IrO(hfac)* → IrO* + hfac* on the Ir(100) surface, hfac: hexafluoroacetylacetonate | rev-vdW-DF2 (remark: the saddle is mainly another motion than the bond's breaking) | transition-state Ir–O bond length for the bond being broken 2.13 Å | abs(ν_imag) at the TS, rigid slab 108 cm^-1 | net Bader charge of the adsorbate at the transition state -1.05 e | E_ZPE(TS) − E_ZPE(IS) -0.01 eV